Compound; Case; Method; Remark; Result
wurtzite Al₀.₆₇Sc₀.₃₃N containing 8.33 at.% boron relative to total cations; 0 GPa, one Al₂₈Sc₁₆B₄N₄₈ quasirandom supercell, spatially uniform +P to −P switching through P6_3/mmc; DFT (PBEsol); not checked against measurements; "barrier height for polarization switching 93.5 meV per formula unit; end-point energy difference of the switching path (final minus initial) at fixed dopant arrangement 19.4 meV per formula unit"
wurtzite Al₀.₆₇Sc₀.₃₃N carrying Mg on the cation sublattice at 4.17% site occupancy and O on the anion sublattice at 4.17% site occupancy; 0 GPa, one Al₃₀Sc₁₆Mg₂N₄₆O₂ quasirandom supercell, spatially uniform +P to −P switching through P6_3/mmc; DFT (r2SCAN); not checked against measurements; "barrier height for polarization switching 78.6 meV per formula unit; end-point energy difference of the switching path (final minus initial) at fixed dopant arrangement 5.8 meV per formula unit"
polar o-Hf₀.₅Zr₀.₅O₂ with 6.25% of the cations replaced by Al and 1.56% of the O sites left vacant as compensation; (111) thin film, in-plane biaxial strain -1%, one Hf₁₅Zr₁₅Al₂O₆₃ quasirandom supercell, homogeneous ferroelectric switching along the polar/spacer layer-exchange path; HSE06 on r2SCAN+rVV10 geometries; not checked against measurements; barrier height for polarization switching 28.3 meV per formula unit
ZrO₂ (Pca2₁); +2% biaxially strained (111) film, homogeneous polarization reversal, O ions traversing the metal planes, Pbcm path; DFT (PBEsol); not checked against measurements; "barrier height for polarization switching 153.0 meV per formula unit; spontaneous polarization Ps (half the switched charge along c) 70.2 μC/cm2"
polar o-ZrO₂ with 6.25% of the cations replaced by Nd and 1.56% of the O sites left vacant as compensation; stress-free cell, one SQS of composition Zr₃₀Nd₂O₆₃, uniform +P to -P reversal, polar ↔ spacer layers; DFT-LDA; not checked against measurements; "barrier height for polarization switching 29.1 meV per formula unit; end-point energy difference of the switching path (final minus initial) at fixed dopant arrangement 22.4 meV per formula unit; spontaneous polarization Ps (half the switched charge along c) 48.5 μC/cm2"
wurtzite GaN containing 8.33 at.% erbium relative to total cations; zero stress, one Ga₄₄Er₄N₄₈ SQS supercell, best unconstrained minimum-energy path found for switching 48 f.u.; HSE06 on r2SCAN+rVV10 geometries; not checked against measurements; barrier height for polarization switching 94.0 meV per formula unit
polar o-HfO₂ with 12.5% of the cations replaced by Bi and 3.12% of the O sites left vacant as compensation; zero external stress, single Hf₂₈Bi₄O₆₂ SQS cell, concerted ferroelectric switching by O migration across the cation layers via Pbcm; DFT (r2SCAN); not checked against measurements; "barrier height for polarization switching 192.0 meV per formula unit; end-point energy difference of the switching path (final minus initial) at fixed dopant arrangement 36.5 meV per formula unit; spontaneous polarization Ps (half the switched charge along c) 73.2 μC/cm2"
La–Si co-doped polar o-phase ZrO₂ (Pca2_1) with La on 6.25% and Si on 3.12% of cation sites, compensated by vacancies on 1.56% of O sites; zero pressure, single Zr₂₉La₂SiO₆₃ SQS realization, uniform (no nucleation or domain walls) switching through the tetragonal phase; DFT (r2SCAN); "not checked against measurements; probably an upper bound"; barrier height for polarization switching 33.7 meV per formula unit
(Mg, Hf)-codoped w-GaN with Mg on 16.7% and Hf on 16.7% of cation sites; zero stress, one Ga₃₂Mg₈Hf₈N₄₈ SQS supercell, best unconstrained minimum-energy path found for switching 48 f.u.; DFT (PBEsol); not checked against measurements; barrier height for polarization switching 82.4 meV per formula unit
wurtzite Al₀.₇₅Sc₀.₂₅N containing 8.33 at.% yttrium relative to total cations; 0 GPa, one Al₃₂Sc₁₂Y₄N₄₈ quasirandom supercell, spatially uniform +P to −P switching through P6_3/mmc; DFT (PBEsol); not checked against measurements; "barrier height for polarization switching 88.5 meV per formula unit; end-point energy difference of the switching path (final minus initial) at fixed dopant arrangement 12.7 meV per formula unit"
polar o-Hf₀.₅Zr₀.₅O₂ (Pca2_1) with a cation sublattice that is 6.25% W and 3.12% vacant, the vacancies compensating the W; zero pressure, single Zr₁₅Hf₁₄W₂O₆₄ SQS realization, uniform (no nucleation or domain walls) switching through the tetragonal phase; HSE06 on r2SCAN+rVV10 geometries; "not checked against measurements; the tetragonal structure is distorted"; barrier height for polarization switching 43.2 meV per formula unit
cerium-doped Hf₀.₅Zr₀.₅O₂ in the polar Pca2_1 phase, Ce on 6.25% of cation sites; (111) film, +2% biaxial strain, Hf₁₅Zr₁₅Ce₂O₆₄ SQS cell, homogeneous polarization switching via the tetragonal phase; r2SCAN+rVV10; "not checked against measurements; the tetragonal structure is distorted"; "barrier height for polarization switching 36.2 meV per formula unit; end-point energy difference of the switching path (final minus initial) at fixed dopant arrangement -4.3 meV per formula unit; spontaneous polarization Ps (half the switched charge along c) 45.7 μC/cm2; out-of-plane spontaneous polarization 26.0 μC/cm2"
polar o-Hf₀.₅Zr₀.₅O₂ with 6.25% of the cations replaced by Ga and 1.56% of the O sites left vacant as compensation; biaxially strained (-2%) (001) film, single Hf₁₅Zr₁₅Ga₂O₆₃ SQS, coherent polarization reversal, O-crossing path through Pbcm (cation planes traversed); HSE06 on r2SCAN+rVV10 geometries; not checked against measurements; barrier height for polarization switching 146.0 meV per formula unit
Al–Ga co-doped polar o-phase Hf₀.₅Zr₀.₅O₂ (Pca2_1) with Al on 6.25% and Ga on 6.25% of cation sites, compensated by vacancies on 3.12% of O sites; zero external stress, single Hf₁₄Zr₁₄Al₂Ga₂O₆₂ SQS cell, concerted ferroelectric switching by O migration across the cation layers via Pbcm; DFT-LDA; "not checked against measurements; the polar phase is strongly distorted; includes an atom's hop to another site"; "barrier height for polarization switching 132.3 meV per formula unit; end-point energy difference of the switching path (final minus initial) at fixed dopant arrangement 17.9 meV per formula unit; spontaneous polarization Ps (half the switched charge along c) 76.4 μC/cm2"
wurtzite Al₀.₈₃Sc₀.₁₇N containing 2.08 at.% gadolinium relative to total cations; 0 GPa, one Al₃₉Sc₈GdN₄₈ quasirandom supercell, spatially uniform +P to −P switching through P6_3/mmc; DFT-LDA; not checked against measurements; "barrier height for polarization switching 117.1 meV per formula unit; end-point energy difference of the switching path (final minus initial) at fixed dopant arrangement 1.4 meV per formula unit"
wurtzite GaN with Sc on 50% of the cation sites, with the dopants filling whole columns along c; stress-free, Ga24Sc24N48 cell, lowest unconstrained path found for polarization reversal in 48 formula units; DFT-LDA; not checked against measurements; barrier height for polarization switching 52.0 meV per formula unit